{"formula": "clean Ge(111) 2×2 surface with Ge adatoms", "case": "neutral Ga atom on Ge's site, lateral cell area of 1.66 nm²", "xc": "HSE06-D3(BJ)//r2SCAN+rVV10", "remark": "r2SCAN+rVV10 missed its lab check; may include the trapping of the dopant's carrier", "segregation energy from the sixth atomic layer to an adatom's place (negative if favourable) [eV]": -0.23, "segregation energy from the sixth atomic layer to the top atomic layer (a site that bears an adatom) (negative if favourable) [eV]": -0.13, "segregation energy from the sixth atomic layer to the top atomic layer (a threefold site) (negative if favourable) [eV]": -0.28, "segregation energy from the sixth atomic layer to the second atomic layer (negative if favourable) [eV]": -0.15, "segregation energy from the sixth atomic layer to the third atomic layer (negative if favourable) [eV]": -0.20}
{"formula": "clean Si(111)-2×2 with adatoms", "case": "neutral Te atom on Si's site, 1.54 nm² cell", "xc": "r2SCAN+rVV10", "remark": "this method missed its lab check; includes a rearrangement of the surface", "segregation energy from the sixth atomic layer to an adatom's place (negative if favourable) [eV]": -2.99, "segregation energy from the sixth atomic layer to the top atomic layer (a site that bears an adatom) (negative if favourable) [eV]": -1.99, "segregation energy from the sixth atomic layer to the top atomic layer (a threefold site) (negative if favourable) [eV]": -2.49, "segregation energy from the sixth atomic layer to the second atomic layer (negative if favourable) [eV]": -1.06, "segregation energy from the sixth atomic layer to the third atomic layer (negative if favourable) [eV]": -0.72}